Simulation summary

We ran r2SCAN-L on monoclinic Ta₄ReTe₁₀ (Cm) and found that its electronic density of states near the Fermi level (within about 0.4 eV) is 0.496 states/eV per atom. We ran DFT (r2SCAN) on orthorhombic Fe₃PdPtNi₇ (Pmmm) and found that its electronic density of states near the Fermi level (within about 0.4 eV) is 0.657 states/eV per atom, its spin polarisation near the Fermi level is -53.94 %, its G_VRH is 98.10 GPa, its Young's modulus (Voigt–Reuss–Hill average) is 254.7 GPa, its largest single-site spin moment (m_max) is 3.334 μ_B and its ν_VRH is 0.298. When trigonal Mn₂Ga₂Si (P3̄m1) (NSP calculation) is calculated with mBEEF, the electronic density of states near the Fermi level (within about 0.4 eV) is 1.244 states/eV per atom. When monoclinic Fe₅Co₃Ni₆ (Cm) is calculated with DFT (r2SCAN), the electronic density of states near the Fermi level (within about 0.4 eV) is 0.797 states/eV per atom, the spin polarisation near the Fermi level is -65.32 % and the largest single-site spin moment (m_max) is 2.855 μ_B. We ran DFT (r2SCAN) on Y2FeCoGe4 (C2) (+1.5% biaxial strain in the (001) plane) and found that its electronic density of states near the Fermi level (within about 0.4 eV) is 0.676 states/eV per atom, its strain-induced change in total energy is 3.648 meV/atom and its mean biaxial stress (tension positive) is 2.274 GPa. We ran MGGAC on trigonal HfZr₃STe₇ (P3m1) (P = 6 GPa) and found that its electronic density of states near the Fermi level (within about 0.4 eV) is 0.254 states/eV per atom. We ran PBEsol+SOC on monoclinic RhAgP₂O₈ (C2/m) and found that its electronic density of states near the Fermi level (within about 0.4 eV) is 0.510 states/eV per atom, its largest single-site spin moment (m_max) is 0.105 μ_B and its highest atom-resolved orbital moment mL in absolute value is 0.035 μ_B. We ran DFT (LDA) on orthorhombic Fe₂CoNiGe₈ (Immm) and found that its electronic density of states near the Fermi level (within about 0.4 eV) is 0.438 states/eV per atom, its spin polarisation near the Fermi level is 12.35 % and its largest single-site spin moment (m_max) is 0.482 μ_B.